First-principles data

Zr8Co2N (C2/m, monoclinic) / DFT-r2SCAN / ΔH_f: -0.5 eV per atom
ordered EuS0.5Te0.5 (Pmc21, orthorhombic) / HLE17 / largest single-site spin moment (m_max): 6.586 μB
CuAu5 (P2/m, monoclinic) / DFT-PBEsol / lattice parameter a: 4.000 angstrom / b lattice parameter: 4.024 angstrom / length of lattice vector c: 6.422 angstrom / mass density: 17.68 g/cm³ / mean nearest-neighbor separation: 2.808 angstrom / conventional-cell β: 107.7 degrees
C28H32CdO9 (C2, monoclinic) / DFT (LDA) (remark: doubtful: it includes the strain energy of another functional's geometry) / ΔH_f: -0.4 eV per atom
Ga6P2AsSb3 (P3m1, trigonal) / r²SCAN+D3(BJ) / volume: 24 Å³ per atom
BaAgPO4 (P-421m, tetragonal) / DFT-HSE06 / E_onset (α = 10 μm⁻¹): 6.771 eV / power reflection coefficient at 589 nm: 5.379 % / index of refraction at 589 nm: 1.604 / optical extinction coefficient at a wavelength of 589 nm: 0.000 / index of refraction at 193 nm: 1.806 / optical extinction coefficient at a wavelength of 193 nm: 0.110
KV2S2O (P4/mmm, tetragonal), +1.6% (001) biaxial strain / DFT-HSE06 / volume: 19 Å³ per atom
CoPt2Ni5 (I4/mmm, tetragonal) / r²SCAN+SOC / magnetic moment: 0.8 μ_B/atom
ordered MgHf0.5Zr0.5RhGa (P-4m2, tetragonal), P-4m2 atomic arrangement with 100% mixed pairs / DFT-r2SCAN / density of states N(E) averaged over approximately E_F ± 0.4 eV: 0.423 states/eV per atom
InGa2BP4 (Pm, monoclinic) / GFN1-xTB (tight binding) / volume: 21 Å³ per atom
Pt6AgAuZn4 (I4/mmm, tetragonal) / DFT-HSE06 / calculated bandgap: 0.0 eV
L21 TiRu2Si, +1% strain applied along the [110] axis / DFT-HSE06 / calculated minimum direct band gap: 1.161 eV